Computed values

cadmium metaarsenate (CdAs₂O₆) in P3̄1m by r2SCAN => shear modulus 69 GPa, Young's modulus (Y) 181 GPa
MoCu₃AsSe₃ in Pma2 by SCAN => theoretical energy gap 0.71 eV
Au₅Sr in P6/mmm by r2SCAN => mean energy for a set of vacant lattice sites 0.48 eV
HfLa₂N₂S₂ in I4₁/acd by r2SCAN => heat of formation -2.20 eV per atom
NbO₅As in P4/n by an optimally tuned hybrid with spin-orbit coupling => theoretical energy gap 5.46 eV
Ga₃₁AuAs₈P₂₄ in R3m by r2SCANh => V/N 20.8 Å³ per atom
DyMgCu4 in F-43m by r2SCAN => heat of formation -0.24 eV per atom
Mo₂La₃N₆ in I4/mmm by r2SCAN => γ (most stable face and termination) 0.96 J m-2, work function of the most stable termination of the lowest-energy surface 2.96 eV
Pt₂Dy₂O₇ in P2₁ by r2SCAN => V/N 12.1 Å³ per atom
MoTi₄N₅ in I4/mmm by r2SCAN => V/N 9.6 Å³ per atom
La3CSb in Cmmm, (110) surface by r2SCAN => surface energy γ 0.65 J m-2
Mg₄SbTe₂Br in I4̄2m by r2SCAN+rVV10 => density ρ 3.51 g/cm³, E_hull (compound itself excluded from the hull) 101 meV atom⁻¹, crystal binding energy relative to isolated atoms 2.96 eV per atom
wurtzite GaN in P63mc by r2SCAN for the defects, against the other code's G0W0 band edges => p-type pinning energy E_pin(p) − E_VBM(G₀W₀) 0.51 eV, n-type dopability limit EC − EF (EC from one-shot GW) -1.42 eV
monazite-type neodymium arsenate by HSE06 (remark: 4f levels left out) => theoretical min. direct gap 6.29 eV
Sc3C2 in C2/m by r2SCAN => shear modulus 68 GPa, Young's modulus (Y) 166 GPa
Ca4ScGa3O10 in P21/c, (201) surface by r2SCAN => surface energy γ 1.30 J m-2
PtCo₃As₄Te₄ in R3 by a learned potential, on a structure that the potential relaxed and DFT didn't => volume after relaxation with a machine-learning interatomic potential instead of DFT 18.36 Å³ per atom, E_f (MLIP energy and geometry, not DFT-relaxed) -0.350 eV per atom, machine-learned force field energy above the hull of competing phases (MLFF-optimised geometry, not optimised by DFT) 35 meV atom⁻¹
CuSrO₂ in Cmcm by r2SCAN+U+rVV10 => heat of formation -2.00 eV per atom
silicon carbide (SiC) in R3m, (101̄1) slab by r2SCAN (remark: may be polar) => surface energy γ 3.16 J m-2 [expt.: SiC (phase not stated): mean surface energy = 2.8 J/m² (ceramic)]
Mg₇LiB₁₆ in P6/mmm by r2SCAN => magnetic moment per atom 0.00 μB/atom
EuMg3(BF4)8 in P1 by r2SCAN+rVV10 (remark: the magnetic order is undecided) => magnetic moment per atom 0.16 μB/atom
manganese(II) phosphate (Mn₃(PO₄)₂) in P2₁/c by r2SCAN+U => maximum on-site magnetic moment 4.29 μ_B, μ0M 0.00 T, energy gain of the FM state over the most stable alternative spin configuration -16 meV per magnetic atom
Al₂WC₃ in Cmc2₁ by r2SCAN => shear modulus 85 GPa, Young's modulus (Y) 219 GPa
Co₃YB₂ in P6/mmm, double counting: fixed, kelvin: 600 by r2SCAN+DMFT at 600 K with a fixed double counting, paramagnetic => DMFT gap in the paramagnetic phase 0.0 eV [expt.: Co3YB2 (P6/mmm): band gap = 0 eV (a metal, no gap)]
Ba3CaLa2Fe6O16 in P4mm, (102) surface by r2SCAN+U (remark: may be polar) => surface energy γ 1.27 J m-2
Ba12CoMo11O48 in C2 by r2SCAN+U => density ρ 4.88 g/cm³, E_hull (compound itself excluded from the hull) 28 meV atom⁻¹
HfMnHg2 in P4/nmm by r2SCAN => V/N 20.1 Å³ per atom
Cd7Zn2(OH)Se2S6Cl in P21/m by HSE06+D3 => V/N 22.4 Å³ per atom
rock-salt erbium antimonide by r2SCAN+rVV10 => bulk modulus 69 GPa
indium nitride (InN) in P6₃mc by the study of doping limits (r2SCAN, against HSE06's band edges) => VBM-referenced Fermi energy at the hole-doping limit 0.09 eV, n-type doping limit below the CBM -3.07 eV
Fe₃NdBa₂O₉ in P3̄c1 by r2SCAN+U (remark: 4f moments left out) => energy gain of the FM state over the most stable alternative spin configuration -14 meV per magnetic atom
InBiNa₂S₄ in P2/c by r2SCAN+rVV10 => shear modulus 31 GPa, Young's modulus (Y) 78 GPa